Formula & Symmetry & System & Theory & Average DOS within approximately ±0.4 eV of the Fermi level [states/eV per atom] \\
\hline
tetragonal BaRu$_2$AsP & I4mm & Pb$_{\mathrm{As}}$, substitution level 1/5 & HSE12s & 0.272 \\